DFT results

1T'-TaTe2 (C2/m) | vdW-DF-cx | E_exf 30.67 meV/Å²
GeSiS3 (P2_1/c) | r2SCAN+rVV10 | E_exf 17.1 meV/Å² | exfoliation energy per unit area without the van der Waals term 3.92 meV/Å²
GeNbTe6 (C2/m) | r2SCAN+rVV10 | E_exf 22.4 meV/Å² | exfoliation energy per unit area without the van der Waals term 5.66 meV/Å²
Hg(SCN)2 (C2/m) | optB86b-vdW | E_exf 16.5 meV/Å²